Simulation summary

According to PET-OMat-S (machine-learned potential), a neutral S vacancy (site 2 of 4) in Sn4S5Se3 (Cm) (24-atom cell, from the pure elements) has a formation energy of 1.34 eV.
According to GGA-PBE, AsPtSr (P6$_3$/mmc) has a cell volume per atom of 24.2 Å³ per atom.
According to PBE+D3(BJ), a sheet of AgAlCl4 (C2/m) (2 layers) has a harmonic mean of the directional hole effective masses of 2.304 m₀.
At the GGA-PBEsol level, In on the Ti site in BaO$_6$SnSrTi (I$\bar{4}$) (1 in every 4 substituted) (remark: doubtful) shows a cell spin magnetic moment of 0.443 Bohr magnetons and a maximum site-projected spin moment of 0.027 Bohr magnetons.
According to SevenNet-0 (machine-learned potential), the Al$_2$CoNi (110) surface (P4/mmm) (4.1 Å thick film) has a surface energy per unit area of 1.78 J m-2.
According to GGA-PBEsol, a (10-10) film of Ru (about 12 Å thick, with Cu for the outermost Ru) has a ⟨d$_{NN}$⟩ of 2.606 Å, a thickness t measured between outermost atomic centres of 9.798 Å and a substituent–host nearest-neighbor distance in the film of 2.592 Å.
According to RPBE, the (100) surface of MgMnGe (P4/nmm) (9.7 Å film) has a magnetic moment of 0.87 μB/atom.
According to LDA, an ultrathin sheet of In$_2$SSe (R3m) (4-layer-thick film) (remark: doubtful) has an E$_{vac}$ − E$_{CBM}$ of 4.94 eV.
At the GGA-PBE level, a neutral missing N atom (site 2 of 4) in Al$_5$N$_6$Sc (R3) (24-atom cell, chemical potentials of the pure elements) shows a formation energy of 4.76 eV.
According to SevenNet-0 (machine-learned potential), the HfN (10$\bar{1}$0) surface (P6$_3$/mmc) (8.1 Å thick film) has a surface energy per unit area of 1.95 J m-2.
At the GGA-PBEsol level, a (001)-oriented surface of lautite (AsCuS) (Pnma) (10.7 Å thick film) shows an E$_{vac}$ − E$_F$ of 4.87 eV.
At the PBE+D4 level, a sheet of Ga6Se3Te2S (remark: doubtful) shows an E$_{vac}$ − E$_{CBM}$ of 3.79 eV.
At the GGA-PBE level, Al$_3$In$_2$Sb$_5$ (Cm) shows a computed largest energy gap near the Fermi level of 0.331 eV and a computed energy separation between the highest filled and lowest empty states of 0.331 eV.
At the PBE+D3(BJ) level, CdGeO$_7$SiSn (P1) shows a m$_e$* of 0.29 m₀.
According to MACE-MPA-0 (machine-learned potential), Al on the Ti site in O$_9$Pb$_3$Ti$_2$Zr (Cmm2) (1 in every 4 substituted) has a substitution energy E$_{sub}$ of 1.98 eV.
At the r²SCAN level, the (010) surface of TaNbSb2 (Imm2) (11.1 Å film) (remark: doubtful: it includes the strain energy of another functional's geometry) shows a surface energy per unit area of 1.77 J m-2.
At the r²SCAN level, HfZrCN (R3m) shows a DOS near E$_F$ (about ±0.4 eV) of 0.223 states/eV per atom.
At the PBE+D3(BJ) level, an ultrathin sheet of MoS$_2$Se$_2$W (Cm) (thickness 1 layer) shows a formation energy from the elements of -0.69 eV/atom.
At the HSE06 level, In$_2$N$_5$Sc$_3$ (R$\bar{3}$m) shows a computed largest energy gap near the Fermi level of 2.350 eV and a computed energy separation between the highest filled and lowest empty states of 2.350 eV.
At the GGA-PBEsol level, Ti on the Mo site (site 1 of 2) in MoN (P6$_3$/mmc) (1 in every 16 substituted) (remark: doubtful: it includes the strain energy of another functional's geometry) shows a substitution energy E$_{sub}$ of -3.17 eV.
According to r²SCAN, the AsCdClMg (11$\bar{2}$0) surface (P3m1) (4.4 Å thick film) has a surface energy per unit area of 0.27 J m-2.
According to PBEsol+D3(BJ), the (110) surface of Cu (Fm-3m) (5.1 Å film) has a DOS near E$_F$ (about ±0.2 eV) of 0.358 states/eV per atom.
According to GGA-PBEsol, the B20 ReSi (001) surface (4.8 Å thick film) has a computed electronic band gap of 0.00 eV. Experiment gives bulk ReSi (FeSi type, P213) a band gap of 0 eV (a metal, no gap).
According to GGA-PBE, the Al$_4$Cu$_3$ (100) surface (C2/m) (13.0 Å thick film) has a DOS near E$_F$ (about ±0.2 eV) of 0.346 states/eV per atom.
According to HSE06@PBE, the Na$_3$S$_4$Sb (001) surface (I$\bar{4}$3m) (14.2 Å thick film) has a computed electronic band gap of 3.13 eV.
According to GGA-PBE, a neutral missing N atom (next to 3 Nb and 3 V) in N$_3$Nb$_2$V (P$\bar{6}$m2) (24-atom cell, chemical potentials of the pure elements) has a formation energy of 3.97 eV.
According to PET-OMat-S (machine-learned potential), In2PSb (P3m1) has a bulk modulus B$_0$ of 44 GPa.
At the GGA-PBE level, C$_4$MoSi$_3$ (P3m1) shows a cell parameter a of 3.109 Å and a cell parameter along the c axis of 10.64 Å.
At the GGA-PBEsol level, the zinc blende SeZn (110) surface (17.9 Å thick film) shows a surface energy per unit area of 0.42 J m-2. In the lab, it shows a surface energy of 0.6 J/m² ((110) face, fracture energy, fracture experiments).
At the PBE+rVV10L level, the (100) surface of TiMo (Cmmm) (14.3 Å film) (remark: doubtful: it includes the strain energy of another functional's geometry) shows a surface energy per unit area of 2.75 J m-2.
At the HSE06 level, the (11-20) surface of CdHgS2 (P3m1) (4.2 Å film) shows an E$_{vac}$ − E$_{VBM}$ of 6.45 eV.
According to optB88-vdW, Se$_4$SnTa (P$\bar{3}$m1) has a DOS near E$_F$ (about ±0.4 eV) of 0.326 states/eV per atom.